Computed values

[r2SCAN+rVV10 with HSE06 band edges] Cm InGa3N4(010) [wurtzite (11-20)] on Pmc21 AlGaN2(100) [wurtzite (11-20)]: valence-band offset (InGa₃N₄ minus AlGaN₂) = 0.691 eV, conduction-band offset (InGa₃N₄ minus AlGaN₂) = -1.51 eV
[r2SCAN+rVV10 with HSE06 band edges] Ba₂In₂O₅(100) (Ima2)/KCl(100) (Fm-3m) heterojunction: valence-band offset (Ba₂In₂O₅ minus KCl) = 3.94 eV, conduction-band offset (Ba₂In₂O₅ minus KCl) = -0.477 eV
[r2SCAN+rVV10 with HSE06 band edges] YScO₃(001) (Pnma)/Cu₃VSe₄(110) (P-43m) heterojunction, fit 2: valence-band offset (YScO₃ minus Cu₃VSe₄) = -1.81 eV, conduction-band offset (YScO₃ minus Cu₃VSe₄) = 2.79 eV
[r2SCAN+rVV10 with HSE06 band edges] KZnF₃(100) (Pm-3m)/Hg₂GeSe₄(001) (I-4) heterojunction: valence-band offset (KZnF₃ minus Hg₂GeSe₄) = -1.87 eV, conduction-band offset (KZnF₃ minus Hg₂GeSe₄) = 3.39 eV
[r2SCAN+rVV10 with HSE06 band edges] BaTe₃(100) (P-42₁m)/Ba₃Nb₂O₈(01-12) (R-3m) heterojunction: valence-band offset (BaTe₃ minus Ba₃Nb₂O₈) = 1.93 eV, conduction-band offset (BaTe₃ minus Ba₃Nb₂O₈) = -2.88 eV
[r2SCAN+rVV10 with HSE06 band edges] CaTe(100) (Fm-3m)/Ar(111) (Fm-3m) heterojunction: valence-band offset (CaTe minus Ar) = 6.36 eV, conduction-band offset (CaTe minus Ar) = -2.03 eV
[r2SCAN+rVV10 with HSE06 band edges] P21/c Ca3WO6(10-1) on F-43m InSb(110): valence-band offset (Ca₃WO₆ minus InSb) = -3.61 eV
[r2SCAN+rVV10 with HSE06 band edges] La₂O₃(0001) (P-3m1)/AlAs(111)A (F-43m) heterojunction: valence-band offset (La₂O₃ minus AlAs) = -3.06 eV, conduction-band offset (La₂O₃ minus AlAs) = 0.237 eV
[r2SCAN+rVV10 with HSE06 band edges] NaH(100) (Fm-3m)/Ge(111) (Fd-3m) heterojunction, fit 3: valence-band offset (NaH minus Ge) = -2.75 eV, conduction-band offset (NaH minus Ge) = 1.47 eV
[r2SCAN+rVV10 with HSE06 band edges] KBr(100) (Fm-3m)/GaF₃(10-14) (R-3c) heterojunction: valence-band offset (KBr minus GaF₃) = 3.80 eV, conduction-band offset (KBr minus GaF₃) = 1.55 eV
[r2SCAN+rVV10 with HSE06 band edges] MgAl₂O₄(100) (Fd-3m)/GaP(100) (F-43m) heterojunction, fit 2: valence-band offset (MgAl₂O₄ minus GaP) = -3.97 eV, conduction-band offset (MgAl₂O₄ minus GaP) = 1.08 eV
[r2SCAN+rVV10 with HSE06 band edges] PbSe(100) (Fm-3m)/Ba₂ZnSb₂(010) (Ibam) heterojunction: valence-band offset (PbSe minus Ba₂ZnSb₂) = -0.549 eV, conduction-band offset (PbSe minus Ba₂ZnSb₂) = -0.854 eV